Calculated properties

When SrCaTc2O8 in I-4 is calculated with r2SCAN, the mean Bader atomic volume of strontium is 15.8 Å3, the mean Bader atomic volume of calcium is 12.0 Å3, the mean Bader atomic volume of technetium is 10.8 Å3 and the mean Bader atomic volume of oxygen is 14.5 Å3. We ran r²SCAN+U on the cerium indium chloride CeInCl4 in C2/c, #15 and found that its 5d orbital population per Ce atom (occupied states) is 1.5, its 4f orbital population per Ce atom (occupied states) is 1.2, its mean energy of the filled cerium 4f states measured from the valence band edge is -0.16 eV, its 5s orbital population per In atom (occupied states) is 1.9, its mean energy of the filled indium 5s states measured from the valence band edge is -2.10 eV and its 5p orbital population per In atom (occupied states) is 0.7.